r2SCAN+rVV10 predicts that Fe(110)/S-terminated Ti2SC(0001) has a work of separation of 2.94 J/m², a work of adhesion (at most twice the metal's surface energy) of 2.94 J/m², a contact angle of 88 degrees and a spacing of 1.95 Å. DFT (r2SCAN) gives crystalline HfTa on amorphous Al2O3 with 2 O/nm² between them (remark: a learned potential made the glass) a work function of the parted electrode of 4.098 eV and a unrelaxed work of separation of 2.641 J/m². r2SCAN+rVV10 predicts that Pm-3m YPt3(111) on Fddd TiSi2(010) has a work of separation of 3.67 J/m², a shortest distance across of 2.34 Å and a contact potential of -0.15 eV. r2SCAN+rVV10 predicts that Pm-3m RuAl(110) on Pm-3m CsCl(110) has a shortest distance across of 2.63 Å and an interface dipole of 2.72 eV. r2SCAN+rVV10 with HSE06 band edges gives a film of C2/c Y2MoO6(100) on P2_1/m ZrS3(001) a valence offset (film less substrate) of 0.07 eV and a conduction offset (film less substrate) of 1.44 eV. DFT (r2SCAN) gives crystalline NbN on Al2O3, interfacial oxygen 4.5 nm⁻² (remark: a learned potential made the glass; this method failed its lab check) an effective work function of 5.469 eV. r2SCAN+rVV10 predicts that P6_3/mmc MoTe2(0001) on Cmcm Al2TiO5(010) has a work of separation of 0.37 J/m², a shortest distance across of 3.09 Å and an interface dipole of -0.23 eV. r2SCAN+rVV10 gives P6/mmm YB2(10-11) on R-3 TiNb3O6(11-20) a shortest distance across of 1.48 Å and an interface dipole of -1.32 eV.